First-principles data

When ML PbI2 in contact with Tl(10-10) is calculated with r2SCAN+rVV10 with HSE06 band edges (remark: this method failed a lab check: a barrier's change between two contacts, against spectra), the barrier height Φ_Bp is 2.97 eV.
When the a-HfSiO4/Pt3Y interface is calculated with r2SCAN with HSE06 band edges (remark: a learned potential made the glass; doubtful), the barrier height Φ_Bp is 4.29 eV.
We ran r2SCAN with hybrid band edges on amorphous Hf0.8La0.2O1.9 on GaN (remark: a learned potential made the glass) and found that its valence band discontinuity (barrier for holes) is 1.14 eV.
We ran r2SCAN with HSE06 band edges on the a-SiO2/Zr interface (remark: a learned potential made the glass; doubtful) and found that its barrier height Φ_Bp is 5.54 eV.
When amorphous Al0.8Nd0.2O1.5 on GaN is calculated with r2SCAN with hybrid band edges (remark: a learned potential made the glass; 4f levels left out), the valence band discontinuity (barrier for holes) is 1.44 eV.
When the a-HfO2/CrTi interface is calculated with r2SCAN with HSE06 band edges (remark: a learned potential made the glass; doubtful), the barrier height Φ_Bp is 4.25 eV.
We ran r2SCAN with HSE06 band edges on the a-ZrO2/Sr interface (remark: a learned potential made the glass; doubtful) and found that its barrier height Φ_Bp is 4.35 eV.
We ran r2SCAN with hybrid band edges on a-Ga0.8Zr0.2O1.6 on top of GaN (remark: a learned potential made the glass) and found that its valence band discontinuity (barrier for holes) is 1.28 eV.
We ran r2SCAN with hybrid band edges on a-Al0.6Si0.4O1.03N0.44 on top of 4H-SiC (remark: a learned potential made the glass) and found that its valence band discontinuity (barrier for holes) is 2.00 eV.
We ran r2SCAN with hybrid band edges on a-Ta0.6Ge0.4O1.67N0.42 on top of 4H-SiC (remark: a learned potential made the glass) and found that its valence band discontinuity (barrier for holes) is 1.56 eV.
We ran r2SCAN with HSE06 band edges on the a-HfO2/Be3Ir interface (remark: a learned potential made the glass; doubtful) and found that its barrier height Φ_Bp is 4.25 eV.
When a-Ta0.6Si0.4O2.3 on top of GaN is calculated with r2SCAN with hybrid band edges (remark: a learned potential made the glass), the valence band discontinuity (barrier for holes) is 1.40 eV.
When IrO2(100) on top of CsPbCl3(110) is calculated with r2SCAN+rVV10 with HSE06 band edges (remark: this method failed a lab check: a barrier's change between two metals on one substrate), the barrier height Φ_Bp is 0.338 eV.
We ran r2SCAN with HSE06 band edges on the a-ZrO2/Ir3Ti interface (remark: a learned potential made the glass; doubtful) and found that its barrier height Φ_Bp is 3.29 eV.
When the a-HfSiO4/Pt3Co interface is calculated with r2SCAN with HSE06 band edges (remark: a learned potential made the glass; doubtful), the barrier height Φ_Bp is 3.46 eV.
When the a-Al2O3/AuTi interface is calculated with r2SCAN with HSE06 band edges (remark: a learned potential made the glass; doubtful), the barrier height Φ_Bp is 4.32 eV.
We ran r2SCAN with HSE06 band edges on the a-SiO2/AuOs interface (remark: a learned potential made the glass; doubtful) and found that its barrier height Φ_Bp is 4.68 eV.
When the a-Al2O3/Nb interface is calculated with r2SCAN with HSE06 band edges (remark: a learned potential made the glass; doubtful), the barrier height Φ_Bp is 4.45 eV.
When PtRu on amorphous HfSiO4 is calculated with r2SCAN with HSE06 band edges (remark: a learned potential made the glass; doubtful), the barrier height Φ_Bp is 3.63 eV.
When Pt(111) on top of BiF3(100) is calculated with r2SCAN+rVV10 with HSE06 band edges (remark: this method failed a lab check: a barrier's change between two metals on one substrate), the barrier height Φ_Bp is 3.27 eV.
When ML BiOCl in contact with In(101) is calculated with r2SCAN+rVV10 with HSE06 band edges (remark: this method failed a lab check: a barrier's change between two contacts, against spectra), the barrier height Φ_Bp is 3.85 eV.
When Ag on amorphous SiO2 is calculated with r2SCAN with HSE06 band edges (remark: a learned potential made the glass; doubtful), the barrier height Φ_Bp is 5.25 eV.
We ran r2SCAN with HSE06 band edges on the a-ZrO2/HfSi3 interface (remark: a learned potential made the glass; doubtful) and found that its barrier height Φ_Bp is 3.98 eV.
We ran r2SCAN+rVV10 with HSE06 band edges on ML Bi2Te3 in contact with Pt(100) (remark: the sheet didn't stay whole; this method failed a lab check: a barrier's change between two contacts, against spectra) and found that its barrier height Φ_Bp is 1.15 eV.
When amorphous Al0.7Y0.3O0.91N0.39 on 4H-SiC is calculated with r2SCAN with hybrid band edges (remark: a learned potential made the glass), the valence band discontinuity (barrier for holes) is 1.35 eV.
When the a-HfO2/LuTi interface is calculated with r2SCAN with HSE06 band edges (remark: a learned potential made the glass; doubtful), the barrier height Φ_Bp is 4.57 eV.
We ran r2SCAN with HSE06 band edges on Pd3Ta on amorphous ZrO2 (remark: a learned potential made the glass; doubtful) and found that its barrier height Φ_Bp is 3.54 eV.
We ran r2SCAN with hybrid band edges on a-Al0.5Ti0.5O1.5N0.17 on top of GaN (remark: a learned potential made the glass) and found that its valence band discontinuity (barrier for holes) is 0.647 eV.
When the a-HfO2/Al3Pt interface is calculated with r2SCAN with HSE06 band edges (remark: a learned potential made the glass; doubtful), the barrier height Φ_Bp is 4.40 eV.
We ran r2SCAN with HSE06 band edges on PtTl on amorphous HfO2 (remark: a learned potential made the glass; doubtful) and found that its barrier height Φ_Bp is 3.63 eV.
We ran r2SCAN with hybrid band edges on a-Si0.8Sc0.2O1.9 on top of 4H-SiC (remark: a learned potential made the glass) and found that its valence band discontinuity (barrier for holes) is 3.03 eV.
When the a-ZrO2/BaHf interface is calculated with r2SCAN with HSE06 band edges (remark: a learned potential made the glass; doubtful), the barrier height Φ_Bp is 4.38 eV.